Computed values

Within DFT-PBE, CsFeO2 in Ima2, No. 46 is found to have a formation energy of -1.5 eV per atom.
NaPbIF2 in P21/m was studied in HSE06+D3, where its volume equals 23 Å³ per atom.
Within r2SCAN+U, scheelite strontium tungstate is found to have a density of 6.33 g/cm³ and an energy above competing phases of -115 meV/atom. As measured, it has a density of 6.35 g/cm³ (scheelite, calculated from X-ray cell).
Within r2SCAN+rVV10, MoTcBr7 in Amm2, No. 38 is found to have a formation energy of -0.6 eV per atom.
MoCoB in Pnma (compare: mixture) was studied in LDA against the same mixture, where its energy in LDA above the mixture of its competing phases equals -58 meV per atom.
Within r2SCAN+U, ThV2F8 in P422, No. 89 is found to have a density of 3.72 g/cm³.
TmAgPb in P-62m, No. 189 was studied in DFT-r2SCAN (remark: 4f moments left out), where its magnetic moment equals 0.0 μB per atom.
Ba2CoTcO6 in Fm-3m was studied in r2SCAN+U, where its density equals 6.67 g/cm³.